According to r²SCAN+rVV10, the reaction N-ZrCl(NH2)2* + NH3 → N-Zr(NH2)3* + HCl (co-reactant's ligand exchange; following N-H* + ZrCl4 → N-ZrCl3* + HCl and then N-ZrCl3* + NH3 → N-ZrCl2(NH2)* + HCl and then N-ZrCl2(NH2)* + NH3 → N-ZrCl(NH2)2* + HCl; the grafted Zr is bonded to one N and three NH2 of the surface) on β-Si3N4(0001) functionalized with 6.0 NH2 and 6.0 NH per square nanometer (in-plane supercell area of 1.50 nm²) has a newly formed Zr–N bond distance in the final state of 2.14 Å.